amorphous Si24Sb17Se59; r²SCAN+rVV10 (remark: a learned potential made the glass); mass density ρ_m 3.853 g/cm^3; modulus of elasticity in tension 12.6 GPa; ⟨CN⟩ 2.66; average bond distance 2.415 Å; formation energy per atom (E_form) -0.303 eV atom⁻¹
a-As0.05Te0.27Se0.68; r²SCAN+rVV10 (remark: a learned potential made the glass); mass density ρ_m 4.755 g/cm^3; modulus of elasticity in tension 14.6 GPa; ⟨CN⟩ 2.14; average bond distance 2.508 Å; formation energy per atom (E_form) 0.0862 eV atom⁻¹
a-Ta0.75Al0.25O2.25; r²SCAN+rVV10 (remark: a learned potential made the glass); mass density ρ_m 6.735 g/cm^3; modulus of elasticity in tension 97.5 GPa; cation coordination number (mean) 5.35; average bond distance 1.929 Å; formation energy per atom (E_form) -3.05 eV atom⁻¹
a-Si0.44Ta0.32Zr0.24O2.16; r²SCAN+rVV10 (remark: a learned potential made the glass); mass density ρ_m 4.690 g/cm^3; modulus of elasticity in tension 79.3 GPa; cation coordination number (mean) 4.96; average bond distance 1.872 Å; formation energy per atom (E_form) -3.12 eV atom⁻¹
amorphous Fe0.69W0.08Ta0.07P0.16 alloy; r2SCAN (remark: a learned potential made the glass); mass density ρ_m 9.391 g/cm^3; ⟨CN⟩ 12.3; average bond distance 2.613 Å; formation energy per atom (E_form) -0.0347 eV atom⁻¹
a-AlSiCaOxNy (Al:Si:Ca = 60:27:13, O:N = 51:49); r²SCAN+rVV10 (remark: a learned potential made the glass); mass density ρ_m 3.009 g/cm^3; modulus of elasticity in tension 165 GPa; cation coordination number (mean) 4.45; average bond distance 1.931 Å; formation energy per atom (E_form) -2.22 eV atom⁻¹
a-Hf0.7Al0.18Sc0.12O1.85; r²SCAN+rVV10 (remark: a learned potential made the glass); mass density ρ_m 8.100 g/cm^3; modulus of elasticity in tension 154 GPa; cation coordination number (mean) 6.14; average bond distance 2.069 Å; formation energy per atom (E_form) -3.66 eV atom⁻¹
a-Ti0.61Hf0.19Nb0.15Ga0.05O2.05; r²SCAN+rVV10 (remark: a learned potential made the glass); mass density ρ_m 5.372 g/cm^3; modulus of elasticity in tension 133 GPa; cation coordination number (mean) 5.92; average bond distance 1.993 Å; formation energy per atom (E_form) -3.25 eV atom⁻¹